First-principles data

compound; system; method; remark; energy of the conduction valley at 0.25 of the way from K to H relative to the band edge (undoped host) [eV]; change on doping in the energy of the conduction valley at 0.25 of the way from K to H relative to the band edge [eV]
WS2 (2H polytype, P63/mmc) containing 3.7×10²⁰ Te atoms per cm³ on 1% of its S lattice sites; non-SOC calculation, bulk layered phase, ordered array of charge-neutral dopants, undoped lattice constants from r2SCAN+rVV10; LAK on r2SCAN+rVV10 geometries; not checked against measurements; 0.163; 0.025